Simulation summary

Formula, System, Theory, Remark, Result
amidinate adlayer of MeC(NMe)2 on RuAl(110) terminated by both Al and Ru, "1.77 nm² cell, Me-amd: N,N'-dimethylacetamidinate", rev-vdW-DF2, "not checked against measurements; a forced packing, past saturation", "average formation energy ΔE_form per adsorbed species at 3.9 adsorbates/nm², with gaseous CH4, NH3 and H2 as references 3.45 eV"
N adlayer on the Ir(100) surface, cell cross-section 1.19 nm^2, RPBE//rev-vdW-DF2, -, "E_f per adsorbate at 0.8 nm⁻² (average, referenced to N2(g)) 0.23 eV; E_f per adsorbate at 5.0 nm⁻² (average, referenced to N2(g)) 0.16 eV; E_f per adsorbate at 6.7 nm⁻² (average, referenced to N2(g)) 0.19 eV"
"(0001) facet of Ti5Si3, Si/Ti-terminated, with adsorbed SiCl", cell cross-section 1.44 nm^2, optB88-vdW//rev-vdW-DF2, not checked against measurements, "average formation energy ΔE_form per adsorbed species at 8.3 adsorbates/nm², with gaseous SiH4, HCl and H2 as references -1.35 eV; average formation energy ΔE_form per adsorbed species at 10.4 adsorbates/nm², with gaseous SiH4, HCl and H2 as references -1.15 eV"
an adlayer of HfCp on Si-terminated HfSi(210) (axes b < c < a), 2.14 nm² cell, r²SCAN+rVV10//rev-vdW-DF2, not checked against measurements; lies above a mixture of thinner and denser layers in rev-vdW-DF2, "adlayer formation energy per adsorbate at 1.4/nm², with bulk Hf, gaseous CH4 and gaseous H2 as reference states 4.83 eV; adlayer formation energy per adsorbate at 1.9/nm², with bulk Hf, gaseous CH4 and gaseous H2 as reference states 4.90 eV; adlayer formation energy per adsorbate at 2.3/nm², with bulk Hf, gaseous CH4 and gaseous H2 as reference states 4.91 eV; adlayer formation energy per adsorbate at 2.8/nm², with bulk Hf, gaseous CH4 and gaseous H2 as reference states 4.87 eV"
Rh(100) slab with a CH3O adsorbate layer, cell cross-section 1.16 nm^2, rev-vdW-DF2, "the surface itself rearranges; at best metastable in rev-vdW-DF2; a forced packing, past saturation", "average formation energy ΔE_form per adsorbed species at 12.0 adsorbates/nm², with gaseous CH4, H2O and H2 as references 1.72 eV"
adlayer of NH on the Al-terminated (110) surface of D0₂₃-type ZrAl3, cell cross-section 1.47 nm^2, r²SCAN+rVV10//rev-vdW-DF2, not checked against measurements; the surface itself rearranges; at best metastable in rev-vdW-DF2, "average formation energy per adsorbate with respect to NH3 and H2 gases, 16.3 adsorbates/nm² -0.65 eV"
adlayer of NiCp on Al-terminated NiAl(100), cell cross-section 1.0 nm^2, RPBE//rev-vdW-DF2, not checked against measurements, "adlayer formation energy per adsorbate at 1.0/nm², with bulk Ni, gaseous CH4 and gaseous H2 as reference states 4.71 eV; adlayer formation energy per adsorbate at 2.0/nm², with bulk Ni, gaseous CH4 and gaseous H2 as reference states 4.89 eV; adlayer formation energy per adsorbate at 3.0/nm², with bulk Ni, gaseous CH4 and gaseous H2 as reference states 5.07 eV; adlayer formation energy per adsorbate at 4.0/nm², with bulk Ni, gaseous CH4 and gaseous H2 as reference states 5.80 eV"
adlayer of CHC on the Al-terminated (10-11) surface of Ni2Al3, cell cross-section 1.21 nm^2, RPBE//rev-vdW-DF2, not checked against measurements, "average formation energy per adsorbate with respect to CH4 and H2 gases, 0.8 adsorbates/nm² 3.24 eV; average formation energy per adsorbate with respect to CH4 and H2 gases, 1.7 adsorbates/nm² 3.27 eV; average formation energy per adsorbate with respect to CH4 and H2 gases, 3.3 adsorbates/nm² 3.46 eV; average formation energy per adsorbate with respect to CH4 and H2 gases, 4.1 adsorbates/nm² 3.50 eV; average formation energy per adsorbate with respect to CH4 and H2 gases, 5.8 adsorbates/nm² 3.79 eV; average formation energy per adsorbate with respect to CH4 and H2 gases, 6.6 adsorbates/nm² 3.88 eV"